Calculated properties

Be2Mn2Al3Ir5Se16 (P2/m) was studied in r2SCAN, where its density equals 7.12 g/cm³, its energy above competing phases equals 56 meV/atom and its cohesive energy equals 4.27 eV/atom. Within r2SCAN, Be2Al (No. 227) is found to have a volume of 10 Å³ per atom.